Simulation summary

Formula; Symmetry; Case; Method; Remark; Surface energy [J/m2]
MnFeGa; P63/mmc; (11-20) surface; r²SCAN; -; 1.66
Ta3Ru5B2; P4/mbm; (311) surface; r2SCAN+rVV10; -; 3.50
Nb₂Se(001) surface; No. 12; -; r2SCAN+rVV10; -; 0.92
tetragonal Pt₂Si(213) surface; -; -; RPBE; -; 1.16
Ir2Si3; P63/mmc; (0001) surface; r²SCAN; -; 1.45
Ba2YbTaO6; Fm-3m; (311) surface; r²SCAN; may be polar; 1.36
Pb₅Bi₄(100) surface; No. 12; -; r2SCAN+rVV10; perhaps lowered by a distortion; 0.43
Ba₅Bi₅O₁₃(103) surface; No. 5; -; r²SCAN; -; 0.43
Hf₂Zr₃N₄(101̄4) surface; No. 164; -; r²SCAN; -; 1.80
HfAu₂Zn(331) surface; No. 225; -; r²SCAN; -; 1.42
Ag₁₆Cu₈RuO₄(PO₄)₇(011) surface; No. 1; -; r²SCAN; -; 0.47
ErZr₂Fe₉(011̄2) surface; No. 166; -; r²SCAN; -; 2.29